Simulation summary

| compound | space group | system | theory | remark | result |
|---|---|---|---|---|---|
| h-boron nitride | - | Si_B, at the measured lattice, charge 0, spin 1/2, about C3v symmetry, nucleus: N with 2 B at 1.43 Å and 1 Si at 1.69 Å, 1.69 Å from the atom with the most spin, mean of 3 alike | r2SCAN on HSE06 geometries | in a test radical the isotropic part was over 25% off the all-electron value | ¹⁴N isotropic hyperfine coupling constant 21.5 MHz; nitrogen-14 anisotropic hyperfine parameter (A∥ − a)/2 3.57 MHz |
| wurtzite AlN | P63mc | C on N's site next to Hf on Al's site, charge +1, spin 1/2, about C3v symmetry, nucleus: N with 4 Al at 1.89 to 1.90 Å, 2.94 Å from the atom with the most spin, mean of 3 alike | PBEsol on HSE06 geometries | - | ¹⁴N isotropic hyperfine coupling constant 3.51 MHz; nitrogen-14 anisotropic hyperfine parameter (A∥ − a)/2 3.57 MHz; e²Qq/h (¹⁴N) 0.33 MHz; integrated spin magnetization in the atom's Voronoi volume 0.068 electrons |
| wurtzite gallium mononitride | - | Re_Ga, charge +3, spin 1/2, about Cs symmetry, nucleus: N with 1 Re at 1.86 Å and 3 Ga at 2.06 to 2.14 Å, 1.86 Å from the atom with the most spin | r2SCAN on HSE06 geometries | in a test radical the isotropic part was over 25% off the all-electron value | ¹⁴N isotropic hyperfine coupling constant 0.60 MHz; nitrogen-14 anisotropic hyperfine parameter (A∥ − a)/2 2.67 MHz |